[HISS] HfO2 in Pca21, Sc_Hf, net magnetization 2 μB (q = +1), 1 μB (q = 0) (remark: the same atoms are lower as another defect; such barriers missed their lab check, and real ones can be far lower): classical hole-capture energy barrier from the crossing of the configuration-coordinate curves, initial charge 0 = 0.02 eV, Marcus activation energy for hole capture by the defect in charge state 0 = 0.02 eV
[optB88-vdW//rev-vdW-DF2] reaction Mo(C6H6)2(g) + 6 NH3(g) → Mo(s) + C6H6(g) + 6 HCN(g) + 9 H2(g) (remark: this method missed its lab check, putting depositions too far uphill): electronic contribution to the reaction energy = 10.73 eV, free energy change of the reaction at 200 °C, 1 bar of each gas = 2.68 eV, free energy change of the reaction at 300 °C, 1 bar of each gas = 1.43 eV, free energy change of the reaction at 400 °C, 1 bar of each gas = 0.17 eV
[HSE06] Ni_S point defect in suspended monolayer 1T-HfS2 (remark: the same atoms are lower as another defect; such values missed their lab check): E(+2/+1) - E_VBM = 0.87 eV, E_CBM - E(+2/+1) = 1.32 eV, defect level ε(+2/+1) with respect to the vacuum level = -6.19 eV, E(+1/0) - E_VBM = 1.58 eV, E_CBM - E(+1/0) = 0.60 eV, defect level ε(+1/0) with respect to the vacuum level = -5.48 eV
[PBEsol] Zn- and W-codoped o-ZrO2 (Pca2₁), Zn at 6.25% and W at 6.25% of the cation sublattice, zero external stress, one Zr28Zn2W2O64 SQS supercell, one domain, index 1 for the long axis and 3 for the polar axis, pointing along P relative to fluorite (remark: not checked against measurements): C11 = 316 GPa, C22 = 349 GPa, C33 = 347 GPa, C23 = 120 GPa, C13 = 97 GPa, C12 = 125 GPa